Simulation summary

Crystal & System & Functional & Remark & Result \\
\hline
surface reaction SiH3N(CH3)2_ad → SiH2N(CH3)2_ad + H_ad on Si-terminated TaSi2(10-12) in the presence of 15.7 coadsorbed F per nm² & supercell area of 1.53 nm² & harmonic transition-state theory on r2SCAN+rVV10//rev-vdW-DF2 & the same calculation in rev-vdW-DF2 missed its lab check on clean surfaces' barriers; the layer has a lower arrangement that the search missed; the barrier may be too high, as the path starts above the reactants' lowest state; the surface itself rearranges; counts from the reactant's rearranged layer; the top may be too high, as its layer is in a higher form than the reactant's; the search may have missed a lower arrangement of the layer; may include a further rebuilding of the surface; any barrier to entering the layer is left out; may be too fast, as any rise to the separated fragments isn't counted & log10 of the reaction probability per collision from the gas (300 °C, if the layer doesn't block it) -5.8 \\
4H-silicon carbide & Mg–B complex (Mg_Si–B_C), on the quasi-cubic site of C and the quasi-cubic site of Si, net spin 1 μB at charge -2 and 0 μB at charge -3 & HISS & the pair isn't bound at some charges; such barriers missed their lab check, and real ones can be far lower & classical capture barrier from the configuration-coordinate curves (electron capture at charge -2) 0.03 eV; Marcus capture barrier (electron capture at charge -2) 0.03 eV \\